## amorphous In-Zn mixed oxide with a molar In-to-Zn ratio of 1:2, Zn atom (bonded to 5 O at 1.99 to 2.43 Å), melt-quench model no. 7, without defects
LAK on r2SCAN geometries results
remark: such values missed their lab check; a learned potential made the glass
quadrupole coupling C_Q of ⁶⁷Zn: 19.4 MHz

## amorphous Ga-Zn mixed oxide with a molar Ga-to-Zn ratio of 1:5, Zn atom (bonded to 4 O; 3.20 Å from the defect) at an O vacancy holding one H (charge -1; as H on metal; the missing O was bonded to 5 Zn; nearest metals Zn at 2.0 Å, Zn at 2.0 Å, Zn at 2.2 Å, Zn at 2.4 Å and Zn at 2.5 Å)
DFT (r2SCAN) results
remark: such values missed their lab check; a learned potential made the glass; it may ionize in a larger cell; metals trap two of the electrons, and in HSE06 such forms are almost never as stable as charge +1
quadrupole coupling C_Q of ⁶⁷Zn: -16.7 MHz
field-gradient asymmetry η: 0.41

## amorphous Ga-Zn mixed oxide with a molar Ga-to-Zn ratio of 1:2, Zn atom (bonded to 4 O at 1.90 to 2.23 Å), melt-quench model no. 6, without defects
r2SCAN with semicore states results
remark: such values missed their lab check; a learned potential made the glass
quadrupole coupling C_Q of ⁶⁷Zn: 39.3 MHz

## non-crystalline In–Ga–Zn oxide with [In]:[Ga]:[Zn] = 1:3:6, Zn atom (bonded to 4 O; 3.10 Å from the defect) at interstitial H (charge -1; as H on metal; nearest metals Zn at 1.6 Å, Zn at 1.7 Å, Zn at 2.9 Å, Zn at 3.1 Å and Zn at 3.2 Å)
LAK on r2SCAN geometries results
remark: such values missed their lab check; a learned potential made the glass; usually not the lowest form at this charge; includes a lasting rearrangement of the glass
quadrupole coupling C_Q of ⁶⁷Zn: 15.8 MHz

## amorphous In-Zn mixed oxide with a molar In-to-Zn ratio of 1:5, Zn atom (bonded to 4 O at 1.98 to 2.00 Å), melt-quench model no. 3, without defects
r2SCAN with semicore states results
remark: such values missed their lab check; a learned potential made the glass; the sign means little, as η is near 1
quadrupole coupling C_Q of ⁶⁷Zn: 7.3 MHz

## amorphous Ga-Zn mixed oxide with a molar Ga-to-Zn ratio of 1:1, Zn atom (bonded to 4 O; 3.88 Å from the defect) at an O vacancy with one H 3.9 Å away (charge -1; as H on metal; the missing O was bonded to 3 Ga; the metals nearest to the vacant site are Ga at 1.3 Å, Ga at 1.5 Å, Zn at 1.8 Å, Zn at 3.2 Å and Zn at 3.3 Å)
DFT (r2SCAN) results
remark: such values missed their lab check; a learned potential made the glass; metals trap two of the electrons
quadrupole coupling C_Q of ⁶⁷Zn: 22.7 MHz
field-gradient asymmetry η: 0.50